Computed values

| crystal | system | functional | remark | net s spin on the atom (in its PAW sphere) [electrons] | net p spin on the atom (in its PAW sphere) [electrons] | net d spin on the atom (in its PAW sphere) [electrons] |
|---|---|---|---|---|---|---|
| low-density amorphous InGaZnO<sub>4</sub> (4.75 g/cm³) | In atom (neighbours O at 2.04, 2.13, 2.18, 2.29 and 2.34 Å; H at 1.97 Å; nearest metal Ga at 3.04 Å; 1.97 Å from the defect) at an O vacancy holding one H (charge 0; as H on metal; the missing O was bonded to 2 In and 1 Zn; nearest metals Zn at 1.7 Å, In at 2.3 Å, In at 2.4 Å, Ga at 3.2 Å and Ga at 3.7 Å) | LAK on r²SCAN geometries | a learned potential made the glass; this form is never the stable one in HSE06 | 0.010 | 0.012 | 0.005 |